Simulation summary

Calculations on the etch step (*O)SiCl3 + HCl(g) → *OH + SiCl4(g) (HCl breaking the last Si-O back bond; once the site has reacted with 2 HCl) on α-cristobalite SiO2 cut along the (101) plane and hydroxylated to 4.9 Q³ Si–OH groups per nm² (1.63 nm² cell) with transition-state theory on HSE06-D3(BJ)//r²SCAN+rVV10 with a CCSD(T) cluster correction (remark: r2SCAN+rVV10 missed its lab check on barriers) yield a log10(r/s⁻¹) for barrier crossing per vacant site from the gas at 1 Torr and 25 °C of -26.4, a log10(r/s⁻¹) for barrier crossing per vacant site from the gas at 1 Torr and 250 °C of -14.2, a log10(r/s⁻¹) for barrier crossing per vacant site from the gas at 1 Torr and 600 °C of -7.6, a log10 of the rate constant in s⁻¹ for reaction from the adsorbed state at 25 °C of -24.3, a log10 of the rate constant in s⁻¹ for reaction from the adsorbed state at 250 °C of -8.8 and a log10 of the rate constant in s⁻¹ for reaction from the adsorbed state at 600 °C of -0.6.
With transition-state theory on rev-vdW-DF2//r²SCAN+rVV10, we obtain for the reaction O-H* + Ge2H6 → O-GeH3* + GeH4 (first ligand exchange; GeH3 = germyl) on hydroxylated monoclinic HfO2(-111), with 2.3 terminal OH and 2.3 bridging OH per nm² (1.31 nm² cell) (remark: r2SCAN+rVV10 missed its lab check on barriers) a log10(r/s⁻¹) per free site from the gas at 1 Torr and 100 °C of -7.5, a log10(r/s⁻¹) per free site from the gas at 1 Torr and 200 °C of -5.8, a log10(r/s⁻¹) per free site from the gas at 1 Torr and 300 °C of -4.7, a log10(r/s⁻¹) per free site from the gas at 1 Torr and 400 °C of -3.9, a log10 of the rate constant (s⁻¹) for reaction from the adsorbed state at 100 °C of -3.1 and a log10 of the rate constant (s⁻¹) for reaction from the adsorbed state at 200 °C of 0.1.
With transition-state theory on r²SCAN+rVV10, we obtain for the reaction NH2N(CH3)2(g) → NH2* + N(CH3)2* (dissociative adsorption; NH2 goes to the In rest atom and N(CH3)2 to the In adatom) at an adatom and the nearest rest atom (bare In and bare In) on clean In-adatom InN(0001)-(2×2) surface (1.30 nm² cell) (remark: this method missed its lab check on barriers; its electronic state is in doubt) a log10(rate/s⁻¹) per free site from the gas at 1 Torr, 700 °C of 4.6.
Calculations on the reaction B-N-H* + SiH2Cl2 → B-N-SiH2Cl* + HCl (next cycle's ligand exchange; following N-H* + BCl3 → N-BCl2* + HCl and then N-BCl2* + NH3 → N-BCl(NH2)* + HCl and then N-BCl(NH2)* + NH3 → N-B(NH2)2* + HCl; the grafted B is bonded to one NH of the surface) on (0001) face of β-Si3N4 bearing 6.0 NH2 and 6.0 NH per 100 Å² (1.50 nm² cell) with transition-state theory on rev-vdW-DF2//r²SCAN+rVV10 (remark: r2SCAN+rVV10 missed its lab check on barriers; the products lie above the transition state) yield a log10(r/s⁻¹) per free site from the gas at 1 Torr and 100 °C of 2.0, a log10(r/s⁻¹) per free site from the gas at 1 Torr and 200 °C of 1.7, a log10(r/s⁻¹) per free site from the gas at 1 Torr and 300 °C of 1.6, a log10(r/s⁻¹) per free site from the gas at 1 Torr and 400 °C of 1.5, a log10 of the rate constant (s⁻¹) for reaction from the adsorbed state at 100 °C of 6.5 and a log10 of the rate constant (s⁻¹) for reaction from the adsorbed state at 200 °C of 7.8.
Calculations on the reaction SiH3Cl(g) → SiH2Cl* + H* (dissociative adsorption) at two top atoms that face each other across a trough (bare Si and bare Si) on Si(110) surface with all other surface sites capped by H (1.25 nm² cell) with transition-state theory on r²SCAN+rVV10 (remark: this method missed its lab check on barriers) yield a log10(rate/s⁻¹) per free site from the gas at 1 Torr, 400 °C of 2.8, a log10(rate/s⁻¹) per free site from the gas at 1 Torr, 600 °C of 2.8, a log10(rate/s⁻¹) per free site from the gas at 1 Torr, 800 °C of 2.8, a log10(rate/s⁻¹) per free site from the gas at 1 Torr, 1000 °C of 2.9, a log10 of the rate constant in s⁻¹ from the adsorbed state at 400 °C of 10.9 and a log10 of the rate constant in s⁻¹ from the adsorbed state at 600 °C of 11.1.
Calculations on the reaction SbH3(g) → SbH2* + H* (dissociative adsorption; SbH2 goes to the In atom and H to the P atom) at the two atoms of one dimer (bare In and bare P) on clean mixed-dimer 2×4 reconstruction of InP(001) (2.77 nm² cell) with transition-state theory on HSE06-D3(BJ)//r²SCAN+rVV10 (remark: r2SCAN+rVV10 missed its lab check on barriers) yield a log10(r/s⁻¹) per free site from the gas at 1 Torr and 400 °C of 1.6, a log10(r/s⁻¹) per free site from the gas at 1 Torr and 550 °C of 1.9, a log10(r/s⁻¹) per free site from the gas at 1 Torr and 700 °C of 2.1, a log10 of the rate constant (s⁻¹) for reaction from the adsorbed state at 400 °C of 6.0, a log10 of the rate constant (s⁻¹) for reaction from the adsorbed state at 550 °C of 7.1 and a log10 of the rate constant (s⁻¹) for reaction from the adsorbed state at 700 °C of 7.9.
Calculations on the etch step (*Ge)(*Si)(*SiH)GeH + HCl(g) → (*Ge)(*Si)GeHCl + *SiH2 (HCl breaking the Ge-Si dimer bond) on H/Si0.5Ge0.5(100)-(2×1) at a coverage of one H on each dimer atom (at the Ge that starts bonded to H at 1.54, Si at 2.40, Si at 2.46 and Ge at 2.44 Å, whose 2.46 Å bond breaks, 1.22 nm² cell) with transition-state theory on rev-vdW-DF2//r²SCAN+rVV10 (remark: r2SCAN+rVV10 missed its lab check on barriers; a lower path may exist; one random arrangement of the alloy) yield a log10(r/s⁻¹) for barrier crossing per vacant site from the gas at 1 Torr and 25 °C of -15.7, a log10(r/s⁻¹) for barrier crossing per vacant site from the gas at 1 Torr and 250 °C of -7.6, a log10(r/s⁻¹) for barrier crossing per vacant site from the gas at 1 Torr and 600 °C of -3.1, a log10 of the rate constant in s⁻¹ for reaction from the adsorbed state at 25 °C of -9.9 and a log10 of the rate constant in s⁻¹ for reaction from the adsorbed state at 250 °C of -0.5.
With transition-state theory on ωB97M-V//r²SCAN+rVV10, we obtain for the reaction H2(g) + Cl* → H* + HCl(g) (exchange with a surface group; the molecule's H atom bonds to the surface group's Cl atom, and the rest of the molecule stays on the surface) at a surface Ga atom on otherwise clean GaAs(111)A-2×2 (a neighbouring As bears H, 1.66 nm² cell) (remark: not checked against measurements; the products lie above the transition state; this method's largest rise lies between other states) a log10(rate/s⁻¹) per free site from the gas at 1 Torr, 400 °C of -1.8, a log10(rate/s⁻¹) per free site from the gas at 1 Torr, 550 °C of -0.4 and a log10(rate/s⁻¹) per free site from the gas at 1 Torr, 700 °C of 0.6.
With transition-state theory on RPBE//r²SCAN+rVV10, we obtain for the reaction AsH3(g) + Cl* → AsH2* + HCl(g) (exchange with a surface group; the molecule's H atom bonds to the surface group's Cl atom, and the rest of the molecule stays on the surface) at a surface In atom on otherwise adsorbate-free InSb(110) surface (a neighbouring Sb bears H, 1.80 nm² cell) (remark: not checked against measurements; a higher saddle may lie on the way; the barrier may be largely the molecule's release from another site) a log10(rate/s⁻¹) per free site from the gas at 1 Torr, 300 °C of -11.3, a log10(rate/s⁻¹) per free site from the gas at 1 Torr, 400 °C of -9.1 and a log10(rate/s⁻¹) per free site from the gas at 1 Torr, 500 °C of -7.5.
With transition-state theory on rev-vdW-DF2//r²SCAN+rVV10, we obtain for the reaction SiH2Cl2(g) → SiHCl2* + H* (dissociative adsorption; SiHCl2 goes to the Ge atom and H to the Ga atom) at the two atoms of one dimer (bare Ge and bare Ga) on 2×1-reconstructed clean Ge(001) (2.56 nm² cell) (remark: r2SCAN+rVV10 missed its lab check on barriers; a lower path may exist) a log10(rate/s⁻¹) per free site from the gas at 1 Torr, 300 °C of -2.1, a log10(rate/s⁻¹) per free site from the gas at 1 Torr, 400 °C of -1.6, a log10(rate/s⁻¹) per free site from the gas at 1 Torr, 500 °C of -1.2, a log10 of the rate constant in s⁻¹ from the adsorbed state at 300 °C of 5.2, a log10 of the rate constant in s⁻¹ from the adsorbed state at 400 °C of 6.2 and a log10 of the rate constant in s⁻¹ from the adsorbed state at 500 °C of 7.0.
With transition-state theory on rev-vdW-DF2//r²SCAN+rVV10, we obtain for the reaction SiHCl3(g) → SiHCl2* + Cl* (dissociative adsorption; SiHCl2 goes to the Ge atom and Cl to the Sn atom) at the two atoms of one dimer (bare Ge and bare Sn) on H-terminated Ge(001)-(2×1) except at the reaction site (2.56 nm² cell) (remark: r2SCAN+rVV10 missed its lab check on barriers) a log10(rate/s⁻¹) per free site from the gas at 1 Torr, 300 °C of -2.2, a log10(rate/s⁻¹) per free site from the gas at 1 Torr, 400 °C of -1.8, a log10(rate/s⁻¹) per free site from the gas at 1 Torr, 500 °C of -1.4, a log10 of the rate constant in s⁻¹ from the adsorbed state at 300 °C of 5.6, a log10 of the rate constant in s⁻¹ from the adsorbed state at 400 °C of 6.5 and a log10 of the rate constant in s⁻¹ from the adsorbed state at 500 °C of 7.1.
Calculations on the ligand transfer F* + SiHCl(CH3)2 → H* + SiFCl(CH3)2, which hands H to a top In atom (originally bonded to 6 F) on InF3(01-12) slab (1.17 nm² cell) with transition-state theory on RPBE//r²SCAN+rVV10 (remark: r2SCAN+rVV10 missed its lab check on barriers; other bonds change too) yield a log10(rate/s⁻¹) per free site, from the gas at 1 Torr and 150 °C of -6.2, a log10(rate/s⁻¹) per free site, from the gas at 1 Torr and 250 °C of -4.9 and a log10(rate/s⁻¹) per free site, from the gas at 1 Torr and 350 °C of -4.0.